We ran PET-OMAD-S (machine-learned potential) on ZrCuGa (#216) and found that its Voigt–Reuss–Hill shear modulus is 56.19 GPa, its Young's modulus (Voigt–Reuss–Hill average) is 144.9 GPa, its elastic stiffness constant C11 is 191.8 GPa, its elastic stiffness constant C12 is 76.55 GPa, its elastic stiffness constant C44 is 55.26 GPa and its Poisson's ratio νH in the Hill approximation is 0.290. When the (11-20) surface of Ba2Pd6GeAs (R-3m) (6.7 Å film) is calculated with DFT-r2SCAN, the work function is 3.80 eV. We ran DFT-PBEsol on a cadmium dopant on a scandium site in pyrochlore-type scandium disilicate (1 in 8) and found that its total spin magnetic moment of the cell is 0.994 μ_B and its largest local magnetic moment (spin contribution) is 0.078 μ_B. We ran HSEsol on a (100)-oriented surface of CsAuH3 (#139) (9.3 Å film) and found that its calculated minimum direct band gap is 4.023 eV. When VMoPt12Pd2 (#139) is calculated with rev-vdW-DF2 (remark: doubtful: it includes the strain energy of another functional's geometry), the formation enthalpy is -0.24 eV/atom. When Cd substituting for Zn in HfPdZn4 (P6/mmm) (1 in 24) is calculated with DFT-HSE06, the near-Fermi-level density of states (DOS, window half-width ≈ 0.4 eV) is 0.260 states/eV per atom. When MnFe6Al5 (#65) is calculated with DFT-r2SCAN (remark: doubtful: it relaxed to a cell whose proportions differ from the given one's by over 8%), the lowest q = 0 optical phonon frequency ν_opt (minus sign if imaginary) is -51.97 cm⁻¹. When Sc2InN3 (Cmcm) is calculated with DFT-r2SCAN, the formation enthalpy is -1.40 eV/atom. When a (100)-oriented surface of Pb4CdTe5 (#12) (15.4 Å film) is calculated with vdW-DF, the ionization potential (IP) is 4.42 eV. When the (110) surface of V3Mo2Ru (P4/mmm) (4.3 Å film) is calculated with DFT-HSE06, the work function is 4.50 eV. We ran DFT-r2SCAN on a (100)-oriented surface of ordered SrZr0.5Ti0.5O3 (#87) (11.2 Å film) and found that its calculated E_gap is 3.40 eV. We ran DFT (LDA) on Sc2ZrAlC (#123) and found that its V/N is 17.4 Å^3/atom. We ran v2-sregTM on Ru9Ir7 (#156) and found that its near-Fermi-level density of states (DOS, window half-width ≈ 0.4 eV) is 0.934 states/eV per atom. When BaOsFeO6 (#149) is calculated with DFT-r2SCAN (remark: doubtful), the spin polarization around the Fermi energy is -68.99 %. When a sheet of In2Ga4Te3S3 is calculated with DFT-r2SCAN (remark: doubtful), the conduction band minimum below the vacuum level is 4.06 eV. When a 2D form of BiSeI (bismuth selenoiodide) (#11) (1 layer) is calculated with LAK, the ionization potential (IP) is 6.30 eV. Experimentally, BiSeI (Pnma) has an ionisation energy of 6.3 eV (approximate, BiOI contamination on sample surface).